formula & case & theory & remark & ¹⁷⁷Hf isotropic hyperfine parameter a$_{iso}$ [MHz] & axial part (A∥ − A$_{iso}$)/2 of the ¹⁷⁷Hf hyperfine tensor [MHz] \\
\hline
m-HfO$_{2}$ & palladium atom occupying a hafnium lattice site (Pd$_{Hf}$), charge -3, spin 1/2, about C1 symmetry, nucleus: Hf with 7 O at 1.95 to 2.29 Å, 3.67 Å from the atom with the most spin & HSE06 & hardly checked against measurements for such a metal; the isotropic part lacks core polarization & 4.46 & -0.36 \\